First-principles data

r²SCAN + SOC predicts that MnFe6Co5 [Cmmm] has a magnetic anisotropy constant of 0.050 MJ/m³, a magnetic anisotropy energy of 0.0036 meV per magnetic atom, a magnetic anisotropy field of 0.051 T, a magnetic hardness parameter of 0.10 and a bound on the energy product of 98 kJ/m³. DD-RSH-CAM gives the O vacancy (Vac_O) in Sr2V2O7 [C2/m, No. 12] (2c site (0, 0, 0.5)) (remark: further charges may be stable) a transition level below conduction band (+2/+1) of 2.81 eV and a transition level below conduction band (+1/0) of 0.84 eV. r²SCAN+rVV10 gives Mn(SeO4)2 [C2/m, No. 12] (300 K) a four phonon percent of heat carrying phonons scattering of 18 and a tunnelling percent of conductivity of 6. r²SCAN gives the 197Au Mössbauer spectrum of Y2RuAuC [P4/mmm, No. 123] a quadrupole splitting (Au) of 0.28 mm/s, a field gradient Vzz (Au) of 2.66 ×10²¹ V/m² and a field gradient's asymmetry (Au) of 0.00. r²SCAN gives BaRhTeO6 [P312, No. 149] a rms displacement along one axis at 0 K (Ba) of 0.039 Å, a rms displacement along one axis at 0 K (Rh) of 0.032 Å, a rms displacement along one axis at 0 K (Te) of 0.031 Å and a rms displacement along one axis at 0 K (O) of 0.057 Å. r²SCAN + SOC predicts that FePt3 [P63/mmc] has an orbital moments (spins along c, Fe) of 0.083 μB, an orbital moments (spins along c, Pt) of 0.105 μB, an orbital moments (spins along a, Fe) of 0.093 μB and an orbital moments (spins along a, Pt) of 0.099 μB. r²SCAN gives CaCoIr2Ga4 [R-3m, No. 166] a field gradient's asymmetry (Ca) of 0.16. r²SCAN+rVV10 gives pyrite-type PtBi2 [Pa-3] a field gradient Vzz (Pt) of -3.07 ×10²¹ V/m² and a field gradient's asymmetry (Pt) of 0.00. r²SCAN gives Li6AgU2N6 [P-31c, No. 163] a mean Bader charge (Li) of 0.86 e, a mean Bader charge (Ag) of 0.37 e, a mean Bader charge (U) of 2.39 e and a mean Bader charge (N) of -1.72 e. r²SCAN+rVV10 predicts that In2AlAsSe3 [Cm, No. 8] has a rms displacement along one axis at 0 K (In) of 0.043 Å, a rms displacement along one axis at 0 K (Al) of 0.053 Å, a rms displacement along one axis at 0 K (As) of 0.043 Å and a rms displacement along one axis at 0 K (Se) of 0.047 Å. r²SCAN predicts that Mg5IrPt4 [P4/mmm, No. 123] has a field gradient Vzz (Ir) of 3.24 ×10²¹ V/m², a field gradient's asymmetry (Ir) of 0.00, a quadrupole coupling size (Ir) of 63.8 MHz and a highest NQR line (Ir) of 31.9 MHz. r²SCAN + SOC predicts that Ti2VPd9 [P4/mmm, No. 123] has a magnetic anisotropy constant of -0.030 MJ/m³ and a magnetic anisotropy energy of -0.033 meV per magnetic atom.